Computed values

Calculations on tetragonal W4Nb5Ta in P4/mmm, No. 123 with r²SCAN yield an elastic constant (C11) of 345 GPa, an elastic constant (C12) of 172 GPa, an elastic constant (C13) of 172 GPa, an elastic constant (C33) of 335 GPa, an elastic constant (C44) of 47.2 GPa and an elastic constant (C66) of 47.5 GPa. Calculations on WCo2Ru in P4/mmm with r²SCAN yield an elastic constant (C11) of 360 GPa, an elastic constant (C12) of 191 GPa, an elastic constant (C13) of 170 GPa, an elastic constant (C33) of 420 GPa, an elastic constant (C44) of 208 GPa and an elastic constant (C66) of 178 GPa.